First-principles data

DFT-LDA run on HfZrC (space group P3m1), (11-20)-oriented surface, 8.2 Å film finished: WF = 3.40 eV
TASK run on CeCuOTe (space group P4/nmm), (100)-oriented surface, 8.1 Å film finished: maximum site-projected spin moment = 0.988 μ_B